Calculations on Bi2ScSbTe6 (Pm, no. 6) with HSE (remark: doubtful: it includes the strain energy of another functional's geometry) yield a ΔH_f of -0.52 eV per atom.

Calculations on NbMoRuPt (F-43m, no. 216) with PET-OMat-S (machine-learned potential) yield a ΔH_f of 0.02 eV per atom.

Calculations on FrCs2Ag3Sb2 (R-3m) with GGA-PBEsol yield a ΔH_f of -0.31 eV per atom.

Calculations on SrPd2GaAl (I-4m2) with OFR2 yield a ΔH_f of -0.69 eV per atom.